Calculated properties

Calculations on tetragonal CuNa₂S₄Sb (#121) with PET-OMAD-S (machine-learned potential) yield a Voigt–Reuss–Hill shear modulus of 6.22 GPa, a polycrystalline Young's modulus (Hill) of 17.71 GPa, a second-order elastic constant C11 of 44.43 GPa, a second-order elastic constant C12 of 36.37 GPa, a second-order elastic constant C13 of 30.59 GPa and a second-order elastic constant C33 of 70.32 GPa.
With PET-OMAD-S (machine-learned potential), we obtain for Cu2SnGeP4 (I-4) a Voigt–Reuss–Hill shear modulus of 20.23 GPa, a polycrystalline Young's modulus (Hill) of 56.20 GPa, a second-order elastic constant C11 of 97.06 GPa, a second-order elastic constant C12 of 78.28 GPa, a second-order elastic constant C13 of 75.67 GPa and a second-order elastic constant C33 of 107.1 GPa.
With PET-OMAD-S (machine-learned potential), we obtain for hR24-WB3 (R-3m) a Voigt–Reuss–Hill shear modulus of 200.0 GPa, a polycrystalline Young's modulus (Hill) of 480.3 GPa, a second-order elastic constant C11 of 564.7 GPa, a second-order elastic constant C12 of 97.38 GPa, a second-order elastic constant C13 of 177.9 GPa and a second-order elastic constant C33 of 387.4 GPa.
With SevenNet-l3i5 (machine-learned potential), we obtain for Ag4SiGeSeS5 (Cm) a Voigt–Reuss–Hill shear modulus of 12.02 GPa, a polycrystalline Young's modulus (Hill) of 33.35 GPa, a max. Γ phonon freq. (computed cell) of 523.4 1/cm, an energy relative to the composition-weighted average of Ag₄SiGeSe₆ and Ag₄SiGeS₆ in their Cm forms of -2.602 meV/atom, a ν_VRH of 0.388 and a longitudinal wave velocity of the polycrystalline aggregate of 3.772 km s⁻¹.
With GGA-PBEsol, we obtain for CsCuCdS2 (Cmme) a Voigt–Reuss–Hill shear modulus of 9.50 GPa, a polycrystalline Young's modulus (Hill) of 25.00 GPa, a ν_VRH of 0.316, a longitudinal wave velocity of the polycrystalline aggregate of 2.721 km s⁻¹ and a vt (polycrystal) of 1.412 km s⁻¹.
With EAM (force field), we obtain for monoclinic AuPd₃Pt₈ (#12) a Voigt–Reuss–Hill shear modulus of 55.70 GPa, a polycrystalline Young's modulus (Hill) of 155.9 GPa, a max. Γ phonon freq. (computed cell) of 194.2 1/cm, an energy relative to the composition-weighted average of Pt₂Pd and Pt₂Au in their I4/mmm forms of -0.542 meV/atom, a ν_VRH of 0.399 and a longitudinal wave velocity of the polycrystalline aggregate of 4.174 km s⁻¹.
With PET-OMat-S (machine-learned potential), we obtain for tetragonal CGaSc₂Ti (#123) a Voigt–Reuss–Hill shear modulus of 88.79 GPa, a polycrystalline Young's modulus (Hill) of 211.0 GPa, a second-order elastic constant C11 of 247.0 GPa, a second-order elastic constant C12 of 24.39 GPa, a second-order elastic constant C13 of 51.80 GPa and a second-order elastic constant C33 of 269.1 GPa.
With PET-MAD-S 1.6 (machine-learned potential), we obtain for trigonal RuTa₃W₂ (#156) a Voigt–Reuss–Hill shear modulus of 85.23 GPa, a polycrystalline Young's modulus (Hill) of 224.8 GPa, a second-order elastic constant C11 of 315.9 GPa, a second-order elastic constant C12 of 151.4 GPa, a second-order elastic constant C13 of 148.1 GPa and a second-order elastic constant C33 of 338.1 GPa.